We ran DFT-PBEsol on ZnSnN2 (Pna21) (on the lattice of ZnGeN2) and found that its calculated minimum direct band gap is 0.544 eV.